DFT results

formula; space group; system; method; B-As bond length (most elongated bond) under a biaxial strain of 0% [Å]; B-As bond length (most elongated bond) under a biaxial strain of 0.8% [Å]; B-As bond length (most elongated bond) under a biaxial strain of 2% [Å]; B-As bond length (most elongated bond) under a biaxial strain of 4% [Å]; B-As bond length (most elongated bond) under a biaxial strain of 6% [Å]; B-As bond length (most elongated bond) under a biaxial strain of 8% [Å]
cubic boron monoarsenide; F-43m, No. 216; in biaxial tension in (100), equal strains in the plane, free along its normal; DFT (r2SCAN); 2.072; 2.081; 2.094; 2.116; 2.138; 2.160